| formula | space group | system | theory | remark | result |
|---|---|---|---|---|---|
| O-deficient site (V_O) with added H close to the a-HfO₂/a-InGaZnO₄ interface | - | a-HfO₂ side of interface 1, d = 1.9 Å | DFT-r2SCAN | one site in one model; the passivant doesn't stay bonded at the defect; this method missed its lab check | O-H bond distance, charge state +3 1.007 angstrom; harmonic O-H bond-stretching frequency, q = +3 2807 cm^-1; anharmonic O-H stretch LVM frequency, charge state +3 2301 cm^-1; harmonic O–²H stretching frequency, charge state +3 2044 cm^-1; anharmonic O-D stretch wavenumber at charge state +3 1778 cm^-1 |
| wurtzite AlN | P63mc | interstitial H, charge +1, C3v symmetry, atom: the defect's H, with 1 N as neighbours | DFT-r2SCAN | - | highest single-atom vibrational wavenumber with all other atoms frozen 3465 cm^-1; second-highest vibrational wavenumber from the single-atom partial Hessian (all other atoms frozen) 521 cm^-1; Einstein wavenumber along the softest principal axis (all other atoms fixed) 519 cm^-1 |